formula & space group & case & theory & remark & result & measured \\
\hline
Lu5Si3 & P63/mcm & neutral Lu vacancy (8-fold site), 32-atom cell & vdW-DF & - & density of states within about 0.4 eV of the Fermi energy 0.497 states/eV per atom & - \\
Ni4PdFe3 & Pmma, No. 51 & Pd_{Fe}⁰ (site 1 of 3), 32-site supercell, all Δμ = 0 relative to the elemental phases & MACE-MPA-0 (machine-learned potential) & - & formation energy E_f 0.3 eV & - \\
Ta3Pd7Au2 & I4/mmm & - & GGA-PBEsol & - & density of states within about 0.4 eV of the Fermi energy 0.472 states/eV per atom & - \\
GeSi5(010) surface & P2_1/m, No. 11 & H-capped slab of thickness 7.7 Å & GGA-PBEsol & - & E_vac − E_VBM 4.7 eV & - \\
SnGe11 & P1, No. 1 & Al_{Ge} (site 9 of 11), substituted fraction x = 1/33 & HSE06 & - & energy of substitution 0.3 eV & - \\
Ni2Cu3Ag3Al2 & Pm & - & r²SCAN & - & formation energy per atom 0.1 eV per atom & - \\
Ti2ZrScP2(100) surface & I4mm, No. 107 & thickness t = 5.5 Å & r²SCAN & - & average nearest-neighbor distance 2.605 Å; height difference between the highest and lowest nuclei in the film 4.037 Å; shortest interatomic contact 2.560 Å & - \\
Pt2Rh5(001) surface & I4/mmm, No. 139 & thickness t = 13.4 Å & SOGGA & doubtful: it includes the strain energy of another functional's geometry & specific surface energy 2.2 J/m2 & - \\
Al4CuNi2Ir & Pmm2, No. 25 & Vac_{Ni}⁰ (site 2 of 4), simulation box of 32 atoms & r²SCAN & - & average nearest-neighbor outward relaxation at the defect site -0.063 Å; largest host-atom relaxation distance 0.078 Å & - \\
SnS2 & I41/amd & - & DD-r2SCANH & - & calculated width of the largest electronic gap close to EF 2.306 eV; calculated occupied-unoccupied gap 2.306 eV & SnS2 (P-3m1): band gap 2.31 eV \\
Sc3AlN4 & Pmmn & (001) surface, 12.3 Å film & vdW-DF-C09 & doubtful: it includes the strain energy of another functional's geometry & specific surface energy 3.2 J/m2 & - \\
BiSnIn(110) surface & F-43m, No. 216 & thickness t = 10.3 Å & r²SCAN & - & work function φ 4.1 eV & - \\
Cu2Pd5Ti & I4/mmm, No. 139 & - & PET-MAD-S 1.6 (machine-learned potential) & - & Voigt–Reuss–Hill shear modulus 67.42 GPa; Hill Young's modulus EH 175.8 GPa; elastic stiffness constant C11 218.0 GPa; elastic stiffness constant C12 105.0 GPa; elastic stiffness constant C13 124.4 GPa; elastic stiffness constant C33 200.2 GPa & - \\
W2SeTe3 & P2/m, No. 10 & 2D sheet, 1 monolayer & r2SCAN+rVV10 & - & effective mass of electrons 0.35 m_0 & - \\
Al2Fe5Si & Fmmm, No. 69 & Ga_{Si}, substituted fraction x = 1/4 & r²SCAN & doubtful: it relaxed to a cell whose proportions differ from the given one's by over 8% & density of states within about 0.4 eV of the Fermi energy 0.631 states/eV per atom; spin polarization around the Fermi energy 2.49 %; net spin magnetic moment per cell 0.491 Bohr magnetons; highest spin moment of any atom 2.688 Bohr magnetons & - \\
TaPd8 & I4/mmm & (100) surface, 12.4 Å film & GGA-PBEsol & - & density of states within about 0.2 eV of the Fermi energy 0.937 states/eV per atom & - \\